crystal, space group, case, functional, remark, result
Al4AgNi3, Im-3m, -, PET-OMat-S (machine-learned potential), -, "E_mix (ref. NiAl and AgAl, both Pm-3m) 51.55 meV per atom"
ScNiAlO4, Imma, "neutral Al vacancy, 28-atom cell", PBEsol, not the ground state, total spin moment per cell 5 Bohr magnetons; largest on-site spin moment 0.981 Bohr magnetons